First-principles data

| Crystal | System | Functional | Nearest-neighbour Co–Ni spacing (minimum) [Å] | Nearest-neighbour Co–Al spacing (minimum) [Å] | Bader-analysis charge state of the cobalt solute (negative = electrons gained) [e] | Segregation-induced normal expansion of the grain boundary, relative to the undecorated boundary [Å] | μ(Co solute) [Bohr magnetons] |
|---|---|---|---|---|---|---|---|
| NiAl (CsCl-type) Σ7(321)[$\bar{1}$11] STGB with Co substituted for Al | 3.26 solute atoms per nm² | r²SCAN | 2.40 | 2.50 | -0.07 | -0.06 | 1.90 |